## nickel monoaluminide (Pm-3m, #221), interstitial N atom
RPBE results
remark: not checked against measurements
defect formation energy relative to the lowest-energy N site at the Ni-rich limit where a native defect becomes spontaneous: 0.07 eV